r²SCAN gives neutral tin on the gold site (SnAu) (next to 1 Ag, 6 In and 1 Sn) in AgIn6Au5Sn3 (P1) (30-site supercell, all Δμ = 0 relative to the elemental phases) an E_f of 1.17 eV.
HSE predicts that a substitutional gallium impurity at the antimony site (GaSb) in Hf2GeSb (R3m) (substituted fraction x = 1/13) has a substitutional energy of 1.77 eV.